Computed values

As2B4NP [P-4m2, tetragonal] by SCAN -> onset of strong absorption (10 per μm) 3.894 eV, reflectance at 589 nm 25.86 %, refractive index at 589 nm 3.065, extinction coefficient at 589 nm 0.114, refractive index at 193 nm 4.140, extinction coefficient at 193 nm 2.531
Rb2TlPO4 [Imm2] by DFT (r2SCAN) -> onset of strong absorption (10 per μm) 4.501 eV, reflectance at 589 nm 8.353 %, refractive index at 589 nm 1.813, extinction coefficient at 589 nm 0.000, refractive index at 193 nm 2.008, extinction coefficient at 193 nm 0.942
ordered Sb2SSe1.5Te0.5 [Pm, monoclinic], lattice fixed to that of In4S2Se3Te by rev-vdW-DF2 -> onset of strong absorption (10 per μm) 1.090 eV, reflectance at 589 nm 62.97 %, refractive index at 589 nm 5.779, extinction coefficient at 589 nm 4.059, refractive index at 193 nm 1.047, extinction coefficient at 193 nm 1.489
Ga5H9 [I4mm, tetragonal] by HSE06+D3 -> onset of strong absorption (10 per μm) 3.864 eV, reflectance at 589 nm 11.15 %, refractive index at 589 nm 2.003, extinction coefficient at 589 nm 0.000, refractive index at 193 nm 1.787, extinction coefficient at 193 nm 1.333